rigid-ion Morse (force field) predicts that Sc₂Sr₃O₆ (space group I4/mmm) has an elastic tensor component C44 of 33.13 GPa, an isotropic Poisson ratio (VRH) of 0.312, an aggregate compressional wave velocity V_P of 6.157 km/s, a S-wave velocity of the polycrystalline material of 3.220 km/s and a θ_D from elastic constants of 430.4 K.
SCAN+rVV10 gives Sn₄AlLi₃La₂ (space group P-4m2) a mean density of states in a window of roughly ±0.2 eV centred on E_F of 0.112 states/eV per atom.
HSE06 hybrid DFT predicts that LaPtSnSi (space group Cmcm) (on the lattice of LaPtGeSi) has a mean density of states in a window of roughly ±0.2 eV centred on E_F of 0.270 states/eV per atom.
AM05 predicts that Al₂NiLu (space group Cmcm) has an average volume per atom of 16.4 Å^3/atom.